PBEsol predicts that P substituting for S (4-fold site) in NaAsS2 (Cc) (1 in 16) has a M_tot per cell of 1 μB and a largest local spin magnetic moment μ_spin of 0.209 μB. LDA predicts that Se at the Ga position (SeGa) in chalcopyrite copper gallium disulfide (10% Se substitution) has a M_tot per cell of 1 μB and a largest local spin magnetic moment μ_spin of 0.266 μB. TM gives Pd at the Cu position (PdCu) in stannite-type Cu2HgGeS4 (sublattice concentration 1/8) (remark: doubtful) a M_tot per cell of 0.407 μB and a largest local spin magnetic moment μ_spin of 0.173 μB. PBEsol gives a neutral Br vacancy (VBr) in B1 potassium bromide (periodic cell with 54 atoms) a M_tot per cell of 1 μB and a largest local spin magnetic moment μ_spin of 0.016 μB. TASK predicts that a neutral Cr vacancy in MnCr2Se4 (P-1) (28-atom cell) (remark: doubtful: the moment doesn't fit the electron count, so bands are partly filled on this k-mesh) has a M_tot per cell of 2.19 μB and a largest local spin magnetic moment μ_spin of 4.226 μB. LDA gives B at the Ge position (BGe) in orthorhombic germanium oxide (GeO2) (#46) (sublattice concentration 1/12) a M_tot per cell of 1 μB and a largest local spin magnetic moment μ_spin of 0.513 μB. r2SCAN+rVV10 gives Mn at the Sb position (MnSb) (3-fold site) in monoclinic Sb2AsS2 (#12) (sublattice concentration 1/12) a M_tot per cell of 4 μB and a largest local spin magnetic moment μ_spin of 4.168 μB. HSE12s predicts that In at the Cd position (InCd) (site 3 of 3) in monoclinic ordered Mg0.25Cd0.75Te (#6) (sublattice concentration 1/12) (remark: doubtful) has a M_tot per cell of 1 μB. HSE06 gives a neutral Ni vacancy (VNi) in cubic NbIrNi4 (#216) (periodic cell with 24 atoms) (remark: doubtful) a M_tot per cell of 12.04 μB. r²SCAN gives a neutral Mg vacancy in BaMgS2O8 (R-3) (48-atom cell) a M_tot per cell of 2 μB and a largest local spin magnetic moment μ_spin of 0.104 μB. r2SCAN+D3(BJ) gives a neutral F vacancy (VF) (6-fold site) in tetragonal Fr3LuF6 (#87) (periodic cell with 30 atoms) (remark: doubtful) a M_tot per cell of 0.111 μB and a largest local spin magnetic moment μ_spin of 0.004 μB. MVS predicts that P at the Mg position (PMg) (site 2 of 2) in beta-magnesium molybdate (#12) (sublattice concentration 1/4) has a M_tot per cell of 1 μB and a largest local spin magnetic moment μ_spin of 0.373 μB.